PdZn3 (space group I4/mmm)
functional: r²SCAN
compression modulus: 132 GPa

monoclinic ZrSe₂S (space group P2₁/m, no. 11), gap: HSE06, wavelength: 589, thickness: 500
functional: r2SCAN+rVV10 with independent particles and HSE06's gap, at 589 nm
index of refraction at 589 nm: 3.52
Δn at 589 nm: 1.015

monoclinic Pb₂TeO₂F₄ (space group C2/m, no. 12)
functional: r2SCAN+rVV10
E_form: -2.03 eV/atom

orthorhombic U₃Ir₄Ge₄ (space group Immm, no. 71)
functional: r²SCAN
remark: the magnetic order is undecided
largest atomic magnetic moment: 2.34 μB
magnetization: 0.00 T
magnitude of the spin polarisation of the Fermi-level density of states: 0.0 %
energy advantage of parallel spin alignment over the best alternative arrangement: -8 meV per magnetic atom

orthorhombic KAuCO₃ (space group Pmma, no. 51)
functional: HSE06+D3
computed electronic band gap: 1.81 eV

monoclinic MnPS₄ (space group P2₁/m, no. 11)
functional: r2SCAN+rVV10
computed electronic band gap: 0.30 eV

rhombohedral KAl₂(BO₃)₂F (space group R32, no. 155)
functional: HSE06
E_form: -2.82 eV/atom

tetragonal Nb₂MoRh (space group P4₂/mmc, no. 131)
functional: r²SCAN
mean atomic volume: 16.4 Å^3/atom

cubic EuIn (space group Pm3̄m, no. 221)
functional: r²SCAN
modulus of elasticity in shear: 19.3 GPa
Young's modulus (Y): 49 GPa

rhombohedral Sr₂ThP₂ (space group R3̄m, no. 166)
functional: PBE
E_form: -1.16 eV/atom

rhombohedral PbCO₃ (space group R3m, no. 160), gap: HSE06, wavelength: 589, thickness: 500
functional: r2SCAN+rVV10 with independent particles and HSE06's gap, at long wavelengths
zero-frequency IPA refractive index n(0): 2.01
Δn(ω→0) in the IPA: 0.240
observed: PbCO3 (cerussite, Pnma): refractive index = 1.99 (at 589 nm, mean over optical directions), size of the birefringence = 0.274 (single crystal, at 589 nm)

tetragonal MnFeB (space group P4/mbm, no. 127), non-spin-polarized
functional: r²SCAN
ρ: 7.99 g/cm3
atomisation energy per atom: 4.68 eV/atom
density of states at the Fermi energy: 1.29 per eV per atom